Calculated properties

Calculations on Ag₅MnSb₂ (102) [Pmm2] with DFT (r2SCAN) yield a surface formation energy of 0.52 J/m2.